Simulation summary

Task: estimate the PBE result for Rb₂KBiF₆ (space group Fm3̄m).
Answer: total magnetic moment per atom 0.00 μB/atom

Q: What does derived from the filling of voids (a learned potential's choice of filling) give for Li₂NiGa₄ (space group P4/mmm) (element: Li)?
A: The Li insertion capacity is 75 mAh/g.

Q: What does r²SCAN give for Hg₂SO₄ (space group P2/c)?
A: The E_f is -1.05 eV per atom.
When it is measured, the formation enthalpy is -743.1 kJ/mol (monoclinic, 298 K).

Task: estimate the HSE06 result for Cs2NaGaI6 (space group Fm-3m).
Answer: computed band-gap energy 1.08 eV